DFT results

[r2SCAN meta-GGA] AgCd2GaS4 [Pmn21]: bulk over shear modulus = 3.37, longitudinal sound speed = 4.32 km/s, transverse sound speed = 1.99 km/s, mean sound speed = 2.24 km/s, Debye temperature = 233 K, minimum lattice thermal conductivity = 0.56 W/(m K)
[r2SCAN+rVV10] MoW3Te2Se6 [P-6m2]: bulk over shear modulus = 1.36, longitudinal sound speed = 3.33 km/s, transverse sound speed = 2.03 km/s, mean sound speed = 2.24 km/s, Debye temperature = 239 K, minimum lattice thermal conductivity = 0.53 W/(m K)
[r2SCAN meta-GGA] LaZrIr [P4/nmm] (remark: metallic, and in good metals electrons carry most of the heat): bulk over shear modulus = 4.88, longitudinal sound speed = 3.65 km/s, transverse sound speed = 1.47 km/s, mean sound speed = 1.66 km/s, Debye temperature = 169 K, minimum lattice thermal conductivity = 0.43 W/(m K)
[r2SCAN meta-GGA] NiGaGe [F-43m] (remark: metallic, and in good metals electrons carry most of the heat): bulk over shear modulus = 2.65, longitudinal sound speed = 4.91 km/s, transverse sound speed = 2.46 km/s, mean sound speed = 2.76 km/s, Debye temperature = 335 K, minimum lattice thermal conductivity = 0.91 W/(m K)
[r2SCAN meta-GGA] lithium ruthenium fluoride (LiRuF6) [R-3]: bulk over shear modulus = 0.97, longitudinal sound speed = 3.46 km/s, transverse sound speed = 2.28 km/s, mean sound speed = 2.49 km/s, Debye temperature = 321 K, minimum lattice thermal conductivity = 0.84 W/(m K)
[r2SCAN+rVV10] wurtz-kesterite SnCdAg2S4: bulk over shear modulus = 4.69, longitudinal sound speed = 3.93 km/s, transverse sound speed = 1.60 km/s, mean sound speed = 1.81 km/s, Debye temperature = 186 K, minimum lattice thermal conductivity = 0.47 W/(m K)
[r2SCAN meta-GGA] Sr-Mg-Pt compound SrMg4Pt2 [P4_2/mnm] (remark: metallic, and in good metals electrons carry most of the heat): bulk over shear modulus = 2.38, longitudinal sound speed = 3.98 km/s, transverse sound speed = 2.06 km/s, mean sound speed = 2.31 km/s, Debye temperature = 248 K, minimum lattice thermal conductivity = 0.59 W/(m K)
[r2SCAN meta-GGA] rutile zinc fluoride [P4_2/mnm]: bulk over shear modulus = 3.12, longitudinal sound speed = 5.81 km/s, transverse sound speed = 2.75 km/s, mean sound speed = 3.10 km/s, Debye temperature = 408 K, minimum lattice thermal conductivity = 1.2 W/(m K); vs experiment: longitudinal speed of sound = 5.737 km/s (rutile, 298 K, Hill average of single-crystal constants, ultrasonic pulse), transverse speed of sound = 2.818 km/s (rutile, 298 K, Hill average of single-crystal constants, ultrasonic pulse), Debye temperature = 416.9 K (rutile, 298 K, from elastic constants, Hill average of single-crystal constants)
[r2SCAN+rVV10] C18H12ClCu2N4O2 [Ama2]: bulk over shear modulus = 2.89, longitudinal sound speed = 3.94 km/s, transverse sound speed = 1.92 km/s, mean sound speed = 2.15 km/s, Debye temperature = 297 K, minimum lattice thermal conductivity = 0.93 W/(m K)
[r2SCAN meta-GGA] Zr2GeSb [R-3m] (remark: metallic, and in good metals electrons carry most of the heat): bulk over shear modulus = 1.87, longitudinal sound speed = 5.13 km/s, transverse sound speed = 2.87 km/s, mean sound speed = 3.19 km/s, Debye temperature = 336 K, minimum lattice thermal conductivity = 0.75 W/(m K)
[r2SCAN+rVV10] K2LaAcTe4 [P2/m]: bulk over shear modulus = 1.65, longitudinal sound speed = 3.15 km/s, transverse sound speed = 1.83 km/s, mean sound speed = 2.03 km/s, Debye temperature = 177 K, minimum lattice thermal conductivity = 0.33 W/(m K)
[r2SCAN+U] TiFeLaCaO6 [Pc]: bulk over shear modulus = 1.96, longitudinal sound speed = 7.59 km/s, transverse sound speed = 4.18 km/s, mean sound speed = 4.66 km/s, Debye temperature = 610 K, minimum lattice thermal conductivity = 1.7 W/(m K)